Simulation summary

According to DFT (r2SCAN), an O atom (bonded to 2 In and 2 Zn; 3.44 Å from the defect) at interstitial H (charge +1; as a hydroxyl; nearest metals In at 2.6 Å, In at 2.7 Å, Zn at 2.8 Å, Zn at 3.0 Å and In at 3.1 Å) in amorphous InGaZnO4 of low density (5.53 g/cm³) (remark: not checked against measurements; a learned potential made the glass; without the cell's charged background, about 0.2 eV higher per unit of positive charge; with the core hole its sign may differ) has an initial-state O 1s binding-energy shift (relative to its element's mean in the defect-free film) of 0.07 eV and an initial-state O 1s binding-energy shift (relative to the same atom without the defect) of -0.20 eV.